1. monoclinic ZrO2, N–Cl defect pair (N_O–Cl_O), charge +1, spin 1/2, on the O site with 3 Zr at a mean 2.09 Å and the O site with 3 Zr at a mean 2.09 Å, about C1 symmetry, nucleus: Zr with 6 O at 2.06 to 2.30 Å and 1 N at 2.16 Å, 2.16 Å from the atom with the most spin: HSE06 (remark: this charge is never the stable one) quadrupole coupling eQVzz/h of ⁹¹Zr -23.7 MHz, field-gradient asymmetry η 0.51, net spin on the atom (in its Voronoi cell) 0.007 electrons, net s spin on the atom (in its PAW sphere) -0.002 electrons, net d spin on the atom (in its PAW sphere) -0.001 electrons, net f spin on the atom (in its PAW sphere) 0.001 electrons
2. ordered Hf0.5Zr0.5O2 [Pc], F–Al defect pair (F_O–Al_Zr), polar orthorhombic phase, Hf and Zr in alternate (001) planes, charge +1, spin 1/2, on the O site with 2 Hf and 1 Zr at a mean 2.11 Å, about C1 symmetry, nucleus: Zr with 7 O at 2.08 to 2.26 Å, 3.6 Å from the atom with the most spin: HSE06 (remark: a lower, rearranged state exists) quadrupole coupling eQVzz/h of ⁹¹Zr -16.2 MHz, field-gradient asymmetry η 0.55, net spin on the atom (in its Voronoi cell) -0.002 electrons, net s spin on the atom (in its PAW sphere) -0.001 electrons, net d spin on the atom (in its PAW sphere) -0.001 electrons
3. zircon-type ZrSiO4, H–Al defect pair (H_i–Al_Si), charge +1, spin 1/2, about C1 symmetry, nucleus: Zr with 8 O at 2.06 to 2.32 Å, 2.23 Å from the atom with the most spin: HSE06 quadrupole coupling eQVzz/h of ⁹¹Zr -18.4 MHz, field-gradient asymmetry η 0.64, net spin on the atom (in its Voronoi cell) -0.010 electrons, net s spin on the atom (in its PAW sphere) -0.002 electrons, net p spin on the atom (in its PAW sphere) -0.001 electrons, net d spin on the atom (in its PAW sphere) -0.008 electrons